1. Pt4Ni3Cu9 (Amm2), neutral Pt-site vacancy (V_Pt) (next to 10 Cu and 2 Ni), 32-site supercell, all Δμ = 0 relative to the elemental phases: PET-OMat-S (machine-learned potential) formation energy E_f 1.71 eV
2. K2MgCoH6 (P-3), neutral K self-interstitial (K_i), 30-site supercell, all Δμ = 0 relative to the elemental phases: rev-vdW-DF2 (remark: doubtful: it includes the strain energy of another functional's geometry) formation energy E_f 1.77 eV
3. Ti4NbAl11 (P4mm), neutral Al-site vacancy (V_Al) (site 4 of 7), 64-site supercell, all Δμ = 0 relative to the elemental phases: vdW-DF (remark: doubtful: it includes the strain energy of another functional's geometry) formation energy E_f 1.96 eV
4. Hf2ZrTaFe8 (P3m1), neutral Hf-site vacancy (V_Hf) (next to 12 Fe, 3 Hf and 1 Ta), 36-site supercell, all Δμ = 0 relative to the elemental phases: r²SCAN formation energy E_f 3.88 eV
5. BaCaCu2Si2 (P-3m1), neutral Si-on-Cu antisite, 24-atom cell, from the pure elements: HSE06 (remark: doubtful: it includes the strain energy of another functional's geometry) formation energy E_f -1.21 eV
6. ordered Sr0.75Ca0.25O (Pm-3m), neutral interstitial He (He_i), 32-site supercell, all Δμ = 0 relative to the elemental phases: HSE06 formation energy E_f 1.25 eV
7. TaNbMoP3 (Cm), neutral antisite Ta on the Mo sublattice (Ta_Mo), 36-site supercell, all Δμ = 0 relative to the elemental phases: vdW-DF3-opt1 (remark: doubtful: it includes the strain energy of another functional's geometry) formation energy E_f -0.70 eV
8. Al2Ti2GeO9 (C2/m), neutral O interstitial, 56-atom cell, from the pure elements: r²SCAN (remark: doubtful: the cell isn't fully relaxed) formation energy E_f 1.50 eV
9. Ta2Mn3Ge (P63/mmc), neutral Ge-site vacancy (V_Ge), 36-site supercell, all Δμ = 0 relative to the elemental phases: MACE-MPA-0 (machine-learned potential) formation energy E_f 3.28 eV
10. Co2NiAl3 (P3m1), neutral Ni-site vacancy (V_Ni), 54-site supercell, all Δμ = 0 relative to the elemental phases: MACE-MPA-0 (machine-learned potential) formation energy E_f 1.40 eV
11. Ga4Al3Sb7 (R3), neutral interstitial Cu (Cu_i), 28-site supercell, all Δμ = 0 relative to the elemental phases: PET-MAD-S 1.6 (machine-learned potential) formation energy E_f 1.25 eV
12. Sr2In (P31m), neutral In vacancy (9-fold site), 27-atom cell, Sr-rich: optB88-vdW (remark: doubtful: it includes the strain energy of another functional's geometry) formation energy E_f 0.30 eV